First-principles data

- Ca₂CuAuZn₄Sn₂ (Amm2): N12 (remark: doubtful: it relaxed to a cell whose proportions differ from the given one's by over 8%) calculated band gap E_g 0.00 eV
- CsErS₂ (R-3m), ε_biax = +2.4% in the (0001) plane, all other strains zero: HSE (remark: doubtful: the run may have ended in a false, metastable or unconverged electronic or spin state) calculated band gap E_g 0.70 eV
- HfSn₂Se₆ (C2/m): HISS calculated band gap E_g 1.03 eV
- NaICl₂ (R-3m): rSCAN calculated band gap E_g 2.66 eV
- CdMg₄SeTe₄ (I4/mmm), pressure: 4 GPa: HSE calculated band gap E_g 0.80 eV
- SrAgAsO₄ (Cmcm): N12 calculated band gap E_g 1.75 eV
- L12 VNi₃ (Pm-3m): HSE calculated band gap E_g 0.00 eV
- CTi2 (P-3m1): r²SCAN calculated band gap E_g 0.00 eV
- In₂Al₃N₅ (R3m), -1% (0001) biaxial strain: DD-RSH-CAM calculated band gap E_g 2.48 eV
- Cd3Hg3Se2Te2S2 (Cm): HSE calculated band gap E_g 0.64 eV
- MgCN₂ (R-3m): GW (G₀W₀@r2SCAN) calculated band gap E_g 6.44 eV
- Ni2Si3 (P63/mmc): DFT-LDA calculated band gap E_g 0.00 eV
- Al5P3As2 (C2): GGA-PBEsol calculated band gap E_g 1.37 eV
- Ti₄As₅ (I4/m): PBEsol+DMFT calculated band gap E_g 0.00 eV
- SnSi₃Ge₄ (P3m1), pressure: 1 GPa: MS-PBEl calculated band gap E_g 0.00 eV
- LaYPtRh (Amm2): GGA-PBEsol calculated band gap E_g 0.00 eV
- Cd₂ZnTe₃ (P3m1), -0.5% (0001) biaxial strain: HSE calculated band gap E_g 1.55 eV
- Cu₄S₃O (I-42m), pressure: 2.5 GPa: MS1 calculated band gap E_g 0.00 eV
- In2AlP2As (Cm), at 0.5 GPa: DD-RSH-CAM calculated band gap E_g 1.71 eV
- CaRuO4 (I41/a), +1% biaxial strain in the (001) plane, other dimensions held: r2SCAN0 calculated band gap E_g 3.26 eV
- NaHf2N3 (P-3m1), +1% biaxial strain in the (0001) plane, other dimensions held: M06 calculated band gap E_g 3.82 eV
- chalcopyrite CuBSe₂, +1% (001) biaxial strain: rVV10 calculated band gap E_g 1.39 eV
- rock-salt MgO, +1% [111] uniaxial strain: LC-ωPBE calculated band gap E_g 12.20 eV; vs observed: unstrained MgO (NaCl type, Fm-3m): band gap = 8.0 eV
- Mo₃S₂Se₄ (P-3m1): DFT-LDA calculated band gap E_g 0.00 eV